We ran SOGGA on orthorhombic Ca2 Cu1 Ni1 Si4 (Imm2) (remark: doubtful: it includes the strain energy of another functional's geometry) and found that its energy of mixing from CaNiSi2 and CaCuSi2 in the P63/mmc structure is -9.889 meV/atom.